First-principles data

orthorhombic CoIn<sub>2</sub>(011) surface in Fddd, #70 by r2SCAN => adsorption energy of intact H<sub>2</sub>O (r²SCAN) -0.28 eV
tetragonal Nb<sub>4</sub>O<sub>5</sub> in P4<sub>2</sub>/nmc, #137, Co<sub>i</sub> by r2SCAN (remark: may include the filling of a band) => binding energy for single-Co insertion -3.44 eV
As2O3 in P21 by r²SCAN+D4 => K<sub>0</sub> 19 GPa; vs measured: As2O3 (amorphous): bulk modulus 10.9 GPa
trigonal AgC<sub>2</sub>N<sub>3</sub> in P3<sub>1</sub>21, #152, H<sub>i</sub> by the study of a defect (r²SCAN+rVV10, against HSE06's band edges, with one trapped carrier's self-interaction removed) => defect formation energy (DFE) with E<sub>F</sub> at the center of the band gap, under defect-favoring growth conditions 1.60 eV
hexagonal HfMn<sub>6</sub>Sn<sub>6</sub>(0001) surface in P6/mmm, #191 by RPBE => electron work function 4.48 eV
monoclinic Sr<sub>2</sub>Cu<sub>2</sub>ZrSe<sub>5</sub> in C2/m, #12 by r²SCAN+rVV10 => net spin moment 0.00 Bohr magnetons per atom
Ta4MoC4 in I4/m, (001) surface by the study of adsorption in HSE06+D4 (starting from r²SCAN's structures) => ΔE_H* (HSE06+D4) -0.58 eV, ΔE_N* (HSE06+D4) -2.01 eV, hydrogen adsorption energy minus nitrogen adsorption energy using HSE06 with the D4 dispersion correction 1.43 eV
CaNiGe2 in Cmcm, (110) surface by the study of a molecule's splitting in DFT (RPBE, on a path from the gas that only a learned potential relaxed) (remark: on (110)) => dissociative adsorption barrier of gas-phase H<sub>2</sub>S (RPBE) 0.00 eV
monoclinic Zr<sub>4</sub>NbC<sub>5</sub> in C2/m, #12 by r2SCAN => net spin moment 0.00 Bohr magnetons per atom
orthorhombic Y<sub>3</sub>CoO<sub>6</sub> in Cmc2<sub>1</sub>, #36 by r²SCAN+rVV10 => formation energy -3.25 eV/atom
orthorhombic NbMnP(101) surface in Pnma, #62 by r2SCAN => electron work function 4.10 eV
tetragonal Li<sub>2</sub>CdTiO<sub>4</sub> in I-42m, #121 by HSE06 => computed E<sub>g</sub>^dir 5.34 eV
orthorhombic CuNiPdO<sub>4</sub> in Imma, #74 by r²SCAN+U (remark: the magnetic order is undecided) => site magnetic moment (max.) 1.62 μ_B, volume magnetization μ<sub>0M</sub> 0.00 T, magnetic energy difference ΔE = E<sub>other</sub> − E<sub>FM</sub> (lowest-energy other order) -65 meV per magnetic atom
orthorhombic Bi<sub>2</sub>S<sub>2</sub>ICl(010) surface in Pmm2, #25 by r²SCAN+D4 => surface formation energy 0.25 J m-2
cubic NiP2 in Pa-3, interstitial N by r2SCAN => binding energy for single-N insertion -2.49 eV, ΔV on adding one N atom 13.3 Å3, change in total magnetization of the cell upon insertion of one N atom 0.00 μ_B
rhombohedral Y<sub>8</sub>CN<sub>3</sub> in R-3m, #166 by r2SCAN => volumetric mass density 4.89 g/cm³, energy relative to the most stable decomposition products 51 meV/atom, cohesion energy 5.61 eV/atom, D(E<sub>F</sub>) 0.47 per eV per atom